First-principles data

RPBE on rescaled r2SCAN geometries gives the H-H pair (interstitial H) in molybdenum (Im-3m) (supercell: 108 sites, separation: 3.69 Å, shared host neighbors: none, Mo neighbors of each H: 4) (remark: not checked against measurements) a binding energy (positive for attraction) of -0.002 eV.